{"compound": "trigonal InAl3As3Sb", "space_group": "P3m1", "system": "(11-20) face, film thickness 4.2 Å", "method": "GAM", "remark": "doubtful: it includes the strain energy of another functional's geometry", "surface energy per unit area [J m-2]": 0.34}
{"compound": "tetragonal PtNi4Cu4", "space_group": "I4/mmm", "system": "(100) face, film thickness 7.6 Å", "method": "HSE03", "remark": "doubtful: it includes the strain energy of another functional's geometry", "surface energy per unit area [J m-2]": 0.86}
{"compound": "tetragonal Ru2Al3", "space_group": "I4/mmm", "system": "Al-site Pt (next to 6 Al and 8 Ru), sublattice concentration 1/15", "method": "PET-OMat-S (machine-learned potential)", "ΔE_sub [eV]": 1.77}
{"compound": "WMo7", "space_group": "P4/mmm", "method": "rev-vdW-DF2", "DOS within ~0.4 eV of EF [states/eV per atom]": 0.670}
{"compound": "SiSSe", "space_group": "Cmmm", "system": "Sn substituting for Si, 1 in 8", "method": "r2SCAN+D3(BJ)", "theoretical maximum gap around the Fermi energy [eV]": 2.100, "theoretical energy gap between occupied and unoccupied states [eV]": 2.100}
{"compound": "hexagonal MgAu6Ag", "space_group": "P-6m2", "system": "neutral Au vacancy (site 2 of 2), 24 atoms per supercell, pure elements as reference", "method": "DFT (r2SCAN)", "remark": "doubtful", "formation energy E_f [eV]": 0.56}
{"compound": "PtPd2Au", "space_group": "C2/m", "system": "(11-20) surface, 4.2 Å film", "method": "DFT (r2SCAN)", "surface energy per unit area [J m-2]": 1.77}
{"compound": "tetragonal MnGaGe", "space_group": "P4/nmm", "system": "Ga-site Li, sublattice concentration 1/8", "method": "DFT (r2SCAN)", "a [Å]": 4.062, "unit-cell parameter c [Å]": 5.895, "average nearest-neighbor distance at the 9-coordinate dopant site [Å]": 2.764, "relative change in mean atomic volume [%]": 1.289}